Computed values

[PW91] ScAl2N3 in P-3m1, C substituting for N (next to 1 Al and 4 Sc), 1 in 18 (remark: doubtful: it includes the strain energy of another functional's geometry): energy of substitution = 4.56 eV
[GGA-PBE] GaAl3P2Sb2 in No. 115, S on the P site (SP), 1 in 8: energy of substitution = 0.29 eV
[GGA-PBE] SnSi5C6 in P3m1, N substituting for C (site 6 of 6), 1 in 24 (remark: doubtful: it includes the strain energy of another functional's geometry): energy of substitution = -0.01 eV
[GGA-PBE] A-type Y2O3 in P-3m1, F substituting for O (6-fold site), under +1% of biaxial strain in the (0001) plane, 1 in 18: energy of substitution = 1.35 eV
[PET-OMAD-S (machine-learned potential)] FeSi-type RuSi, As on the Si site (AsSi), 1 in 16: energy of substitution = 1.14 eV
[SevenNet-l3i5 (machine-learned potential)] SnZrGe2Si2N8 in Pm, Al substituting for Ge (site 1 of 2), 1 in 6: energy of substitution = -1.67 eV
[GGA-PBE] HfZr in No. 187, Ta on the Hf site (TaHf), 1 in 18 (remark: doubtful: it includes the strain energy of another functional's geometry): energy of substitution = 0.65 eV
[r²SCAN] Mg6As2BiSb in Fmm2, Ge substituting for As, 1 in 10 (remark: doubtful: it includes the strain energy of another functional's geometry): energy of substitution = 1.70 eV
[GGA-PBEsol] Hf2PtNiGe2 in No. 115, Ag on the Ni site (AgNi), 1 in 4 (remark: doubtful: it includes the strain energy of another functional's geometry): energy of substitution = 2.44 eV
[MACE-MPA-0 (machine-learned potential)] WTaSeTe3 in No. 156, In on the W site (InW), 1 in 4 (remark: doubtful: it includes the strain energy of another functional's geometry): energy of substitution = 1.57 eV
[GGA-PBE] TaWSe4 in No. 187, Sb on the Se site (SbSe) (next to 3 W), under +0.5% of biaxial strain in the (0001) plane, 1 in 16 (remark: doubtful: it includes the strain energy of another functional's geometry): energy of substitution = 2.24 eV
[MACE-MPA-0 (machine-learned potential)] InAl5N6 in No. 156, Ge on the Al site (GeAl) (site 1 of 5), 1 in 20: energy of substitution = 2.54 eV
[MACE-MPA-0 (machine-learned potential)] Bi2InSbTe6, P substituting for Te (site 2 of 6) in a sheet, 1 in 12: energy of substitution = 0.92 eV
[GGA-PBEsol] Al3As2Sb in No. 156, Ge on the Sb site (GeSb), 1 in 4: energy of substitution = 0.46 eV
[PET-OMat-S (machine-learned potential)] Ir4In5Ga3 in No. 215, Ge on the Ga site (GeGa), 1 in 6: energy of substitution = 0.21 eV
[LDA] TiNbC2 in No. 166, Mo on the Ti site (MoTi), 1 in 7 (remark: doubtful: it includes the strain energy of another functional's geometry): energy of substitution = 1.82 eV
[revTPSS] GaAlAs2 in No. 1, Pb on the Al site (PbAl) (site 1 of 3), 1 in 6 (remark: doubtful: it includes the strain energy of another functional's geometry): energy of substitution = 2.19 eV
[MS2] TaMoS2Se2 in No. 156, Sb on the Ta site (SbTa), 1 in 4 (remark: doubtful: it includes the strain energy of another functional's geometry): energy of substitution = 4.22 eV
[LAK] WAsBr, Te on the As site (TeAs) in a sheet, under +2% of biaxial strain in its plane, 1 in 12 (remark: doubtful: it includes the strain energy of another functional's geometry): energy of substitution = 0.22 eV
[GGA-PBE] BiRuO3 in No. 161, Cd on the Bi site (CdBi), 1 in 6: energy of substitution = -0.06 eV
[LDA] Bi3SbSe3Te3, Br on the Se site (BrSe) (next to 3 Bi) in a sheet, 1 in 6 (remark: doubtful: it includes the strain energy of another functional's geometry): energy of substitution = -0.37 eV
[r2SCAN+SOC] V5B2Si in No. 69, Nb on the vanadium site (Nb_V) (3-fold site), 1 in 20 (remark: doubtful: it includes the strain energy of another functional's geometry): energy of substitution = 0.36 eV
[PET-OMat-S (machine-learned potential)] NbSi3C4 in No. 156, Y on the Nb site (YNb), 1 in 4: energy of substitution = 0.51 eV
[revPBE] NaOH in No. 57, Li on the Na site (LiNa), 1 in 8 (remark: doubtful: it includes the strain energy of another functional's geometry): energy of substitution = -0.37 eV
[LDA] SnGe2SiO8 in No. 35, Ga on the Ge site (GaGe) (site 1 of 2), 1 in 4 (remark: doubtful: it includes the strain energy of another functional's geometry): energy of substitution = 1.23 eV
[GGA-PBEsol] In3Ga2AlSb6 in No. 156, Sn on the In site (SnIn) (site 3 of 3), 1 in 9 (remark: doubtful): energy of substitution = 0.50 eV
[r2SCAN+rVV10] Sn6Ge3Si5 in P1, Al substituting for Sn (site 5 of 6), 1 in 12 (remark: doubtful: it includes the strain energy of another functional's geometry): energy of substitution = 0.05 eV
[GGA-PBEsol] Mn2SeTe in No. 187, Sb on the Se site (SbSe), 1 in 9: energy of substitution = 1.10 eV
[GGA-PBEsol] Ga2PAs in P3m1, Ge substituting for Ga (site 1 of 6), 1 in 18: energy of substitution = 1.29 eV
[PBE+rVV10L] In4Sb3As in P-43m, Pb substituting for In, 1 in 16 (remark: doubtful: it includes the strain energy of another functional's geometry): energy of substitution = 0.72 eV
[r2SCAN+rVV10] Cd2GaTaP4 in No. 25, Si on the P site (SiP) (next to 2 Cd and 2 Ta), 1 in 16: energy of substitution = 2.25 eV
[GGA-PBEsol] CuZnO2 in P3m1, Cl substituting for O (site 2 of 6), 1 in 18: energy of substitution = 0.65 eV